[DFT (r2SCAN)] Cu4Mo5O17 (P-1), (100) surface, ending in half a plane of O over O, half a plane of O and O: tensile surface stress averaged over directions = 0.3 N/m
[DFT (r2SCAN)] Ti3SiN (Cmcm), (010) slab, a half layer of Si termination above a half layer of Si and 2 Ti: tensile surface stress averaged over directions = 0.7 N/m
[DFT (r2SCAN)] CaCuP (P63/mmc), (0001) surface, ending in half a plane of Ca over CuP: tensile surface stress averaged over directions = 0.3 N/m
[DFT (r2SCAN)] Sc2Ir5SiB2 (P4/mbm), (110) slab, a half layer of Si termination above ScIr2: tensile surface stress averaged over directions = 3.3 N/m
[r2SCAN+rVV10] antiperovskite La3InN, (111) slab, a half layer of N termination above La3In: tensile surface stress averaged over directions = 0.6 N/m
[r2SCAN+U] BaCaVO(PO4)2 (P21/c), (100) slab, a half layer of O termination above a half layer of O and O: tensile surface stress averaged over directions = 0.7 N/m
[DFT (r2SCAN)] ZrRh2Pt (P4/mmm), (100) slab, a half layer of RhPt termination above ZrRh: tensile surface stress averaged over directions = 1.5 N/m
[DFT (r2SCAN)] YRh4B4 (P42/nmc), (101) slab, a half layer of Y termination above B: tensile surface stress averaged over directions = 2.8 N/m
[DFT (r2SCAN)] TbIrIn (P-62m), (10-10) slab, Tb termination above Ir: tensile surface stress averaged over directions = 0.5 N/m
[DFT (r2SCAN)] C54 titanium digermanide, (001) slab, TiGe2 termination above TiGe2: tensile surface stress averaged over directions = 3.1 N/m
[DFT (r2SCAN)] KAsOF4 (P21/c), (001) slab, 2 F termination above KF: tensile surface stress averaged over directions = 0.2 N/m
[DFT (r2SCAN)] ZnMn2S4 (Fd-3m), (111) slab, a half layer of Mn termination above Zn: tensile surface stress averaged over directions = -0.3 N/m